Simulation summary

Compound & Case & Method & Remark & Total spin-up minus spin-down population of the La atoms [electrons] & Total spin-up minus spin-down population of the O atoms [electrons] & Total spin-up minus spin-down population of the Si atoms [electrons] \\
\hline
A-type lanthanum oxide & silicon-for-lanthanum substitution next to an oxygen interstitial, spin-1/2 center with charge 0 and roughly C1 symmetry & DFT-HSE06 & this charge is never the stable one & 0.00 & 1.00 & 0.00 \\